compound & theory & remark & result \\
\hline
a-Ti-Pb-O (cation ratio Ti:Pb = 85:15) & r²SCAN+rVV10 & a learned potential made the glass & density ρ 4.845 g/cm3; Young's modulus of elasticity 98.8 GPa; mean cation coordination number 5.79; mean bond distance 2.058 angstrom; energy of formation ΔEf -3.10 eV atom⁻¹ \\
Fe-B-Y metallic glass (23 at.% B and 13 at.% Y, balance Fe) & r²SCAN & a learned potential made the glass & density ρ 6.462 g/cm3; ⟨CN⟩ 11.4; mean bond distance 2.572 angstrom; energy of formation ΔEf 0.00656 eV atom⁻¹ \\